a free-standing (0001) film of 4 cation layers cut from hexagonal (P-3m1) La2O3, indexed on a 3.9 × 3.9 × 6.1 Å cell, at -2% biaxial strain, bare by PBEsol on r2SCAN+rVV10 geometries (remark: not checked against measurements) => surface energy γ (mean of both faces, relative to the equally strained crystal) 0.70 J m-2, energy relative to the bulk hexagonal (P-3m1) phase without strain 292.0 meV per cation, energy of the equally strained crystal that it was cut from relative to the bulk hexagonal (P-3m1) phase without strain 10.5 meV per cation, absolute vacuum-level difference between the two surfaces 0.00 eV
isolated slab with 6 metal-atom layers built from bulk P42/nmc HfO2 in the (110) orientation, indexed on a 3.6 × 3.6 × 5.2 Å cell, with 2 × (O added as a peroxide) on each face per 26 Å² cell by PBEsol on r2SCAN+rVV10 geometries (remark: not checked against measurements; it may have no barrier to the lower form; only metastable) => surface energy γ (mean of both faces, relative to the crystal and free O2 at 0 K) 1.68 J m-2, energy above the monoclinic bulk (space group P21/c), with O2 referenced to the free molecule at 0 K 589.6 meV per cation, absolute vacuum-level difference between the two surfaces 0.01 eV
vacuum-separated ZrO2 (110) slab containing 8 cation planes and constructed from the non-centrosymmetric orthorhombic structure (space group Pca2_1), polar axis c, with 3 × (O replaced by 2 F) on each face per 37 Å² cell by LDA on r2SCAN+rVV10 geometries (remark: not checked against measurements; it may have no barrier to the lower form; only metastable) => surface energy γ (mean of both faces, relative to the crystal and free HF and H2O at 0 K) -1.06 J m-2, energy above the monoclinic bulk (space group P21/c), with HF and H2O referenced to the free molecules at 0 K -268.1 meV per cation, absolute vacuum-level difference between the two surfaces 0.00 eV
a free-standing (111) film of 5 cation layers cut from cubic (fluorite, Fm-3m) CeO2, with 1 × (O replaced by 2 Cl) on each face per 51 Å² cell by PBEsol on r2SCAN+rVV10 geometries (remark: not checked against measurements) => surface energy γ (mean of both faces, relative to the crystal and free HCl and H2O at 0 K) 0.33 J m-2, energy relative to the bulk cubic (fluorite, Fm-3m) phase and free HCl and H2O at 0 K 104.8 meV per cation, oxygen-to-chlorine substitution energy of the bare film per O replaced by 2 Cl (reactant HCl, byproduct H2O, negative if favorable) -1.584 eV, absolute vacuum-level difference between the two surfaces 0.00 eV